InGaAlBAs4 [I-4] / DFT-PBEsol (remark: without LO-TO splitting) / highest zone-center phonon 556 cm⁻¹
Cs2HgSe [Fm-3m] / SevenNet-0 (machine-learned potential) (remark: without LO-TO splitting) / highest zone-center phonon 70 cm⁻¹
A15 tungsten, +2.4% biaxial strain in the (110) plane, other dimensions held / DFT (r2SCAN) (remark: without LO-TO splitting) / highest zone-center phonon 225 cm⁻¹
YCu2Al3 [P6/mmm], +4.5% shear strain between [0001] and [11-20] / DFT (LDA) (remark: without LO-TO splitting) / highest zone-center phonon 499 cm⁻¹
HgSc2Se2Te2 [C2], on the lattice of HgGa2Se2Te2 / DFT-PBEsol (remark: without LO-TO splitting) / highest zone-center phonon 301 cm⁻¹
InAl3N3As [R3m] / DFT (r2SCAN) (remark: doubtful: the k-mesh, or the interpolation on it, may be too coarse; without LO-TO splitting) / highest zone-center phonon 747 cm⁻¹
ordered Hf3Te0.5Se1.5 [Amm2] / rVV10 (remark: without LO-TO splitting) / highest zone-center phonon 196 cm⁻¹
ScAgO2 [P6_3/mmc] / PET-OMAD-S (machine-learned potential) (remark: without LO-TO splitting) / highest zone-center phonon 673 cm⁻¹
ordered Y2Hf0.5Zr0.5N3 [C2/m], -3.6% biaxial strain in the (001) plane, other dimensions held / PET-MAD-S 1.6 (machine-learned potential) (remark: without LO-TO splitting) / highest zone-center phonon 600 cm⁻¹
CoZnSi [P2_1/m] / DFT-PBEsol (remark: without LO-TO splitting) / highest zone-center phonon 456 cm⁻¹
GaBiO4 [Cmmm], +6.75% shear strain between [100] and [001] / DFT (r2SCAN) (remark: doubtful: differences from other cells or methods may come from unequal k-meshes, smearings or other settings; without LO-TO splitting) / highest zone-center phonon 709 cm⁻¹
TaVSn [Imma], on the lattice of TaVGa / DFT (r2SCAN) (remark: without LO-TO splitting) / highest zone-center phonon 495 cm⁻¹
hcp cobalt, +3% shear strain between [1-100] and [0001] / PET-OMat-S (machine-learned potential) (remark: without LO-TO splitting) / highest zone-center phonon 267 cm⁻¹
KAuS [Cmcm] / DFT (r2SCAN) (remark: without LO-TO splitting) / highest zone-center phonon 326 cm⁻¹
alpha-AuO2F6, at 3 GPa / rVV10 (remark: without LO-TO splitting) / highest zone-center phonon 1662 cm⁻¹
C4F12P2 [P-1], at 1.5 GPa / rVV10 (remark: without LO-TO splitting) / highest zone-center phonon 1124 cm⁻¹